* Pd₃Mg₂Sb (P3̄m1), biaxially strained by +2.4% in the (0001) plane: hybrid DFT (HSE06) calculated E_gap 0.00 eV
* ordered CaS₀.₂₅Se₀.₇₅ (Cmmm): DFT-PBEsol calculated direct gap Eg,dir 1.896 eV
* CaAg3Si2 (Cmmm): PET-OMAD-S (machine-learned potential) G_VRH 34.98 GPa, E_VRH 92.43 GPa, isotropic Poisson ratio (VRH) 0.321, vL (polycrystal) 4.545 km/s, transverse sound velocity vt of the polycrystalline aggregate 2.332 km/s, θD from the mean sound velocity 296.4 K
* dolomite-type BaB₂SnO₆: DFT (r2SCAN) (remark: doubtful) average Sn-site bond length (6 nearest neighbors) 2.051 Å
* HfBaP₂O₈ (P3̄m1), biaxially strained by +0.75% in the (0001) plane: HSE06+BSE binding energy of the lowest Q = 0 exciton 1.048 eV, n at 589 nm including e–h interaction 1.791
* GaSrP (P4/nmm), in the unit cell of SrSnP: MACE-MPA-0 (machine-learned potential) (remark: without LO-TO splitting) highest optical phonon frequency at Γ 338 cm^-1
* ordered In₁.₅Al₀.₅Se₃ (Cm): r²SCAN+D4 formation enthalpy -0.74 eV/atom
* B19 IrMo: hybrid DFT (HSE06) N(E) within ~0.2 eV of EF 0.529 states/eV per atom, avg. Fermi velocity vF 6.662 10⁵ m/s
* HgCd₂SeTe₂ (Cm), [001], [010] shear strain component = +1.12%: hybrid DFT (HSE06) frequency of the lowest Γ-point optical mode (negative values denote imaginary frequencies) 30.07 cm^-1
* As₂S₃ (Pnma): optB88-vdW formation enthalpy -0.25 eV/atom; vs experimental value: As2S3 (orpiment, P21/c): formation enthalpy = -88.7 kJ/mol (single crystal, 298 K)
* ZrTi2Se6 (P-3m1), -1.2% uniaxial strain along [1-100]: r²SCAN+D3(BJ) N(E) within ~0.2 eV of EF 0.163 states/eV per atom, strain-induced change in total energy 1.100 meV per atom, uniaxial stress (+ tensile, − compressive) -1.261 GPa
* CaLa2Zn (P4/mmm): DFT-PBEsol formation enthalpy -0.10 eV/atom
* SnSiSSe₃ (P3m1), in the unit cell of SnGeSSe₃: HSE06+D3(BJ) calculated E_gap 1.20 eV
* CrMgPb₂O₆ (I4/m): DFT-PBEsol calculated E_gap 0.00 eV
* ordered Al₀.₅Ga₀.₅N (Pmc2₁): hybrid DFT (HSE06) calculated E_gap 4.39 eV
* beta-ZrSi (Cmcm), +2% biaxial strain in the (010) plane: DFT-PBEsol (remark: doubtful) avg. Fermi velocity vF 4.261 10⁵ m/s